{"compound": "interstitial O atom in the vicinity of the a-Al2O3/a-InGaZn4O7 interface", "system": "within amorphous Al2O3, 4.4 Å off interface 1, attached to 3 Al in charge state q = +2, to 4 Al in charge state q = -2", "method": "HSE06 hybrid DFT", "remark": "one site in one model; the defect moves or rebonds away from this site; this method missed its lab check", "thermodynamic charge-state transition energy (0/-2) measured from the valence band top of amorphous InGaZn4O7 [eV]": 1.56, "depth of the (0/-2) defect level below the conduction band edge of amorphous InGaZn4O7 [eV]": 0.91, "thermodynamic charge-state transition energy (0/-2) measured from the valence band top of amorphous Al2O3 [eV]": 1.53, "depth of the (0/-2) defect level below the conduction band edge of amorphous Al2O3 [eV]": 3.90}
{"compound": "Al_Hf near the a-HfO2/a-InGaZn4O7 interface", "system": "1.0 Å deep in the a-HfO2 layer measured from interface 1, bonded to 5 O", "method": "HISS", "remark": "one site in one model; a metastable level in HSE06; the same calculation in HSE06 missed its lab check", "thermodynamic charge-state transition energy (0/-1) measured from the valence band top of amorphous InGaZn4O7 [eV]": 1.52}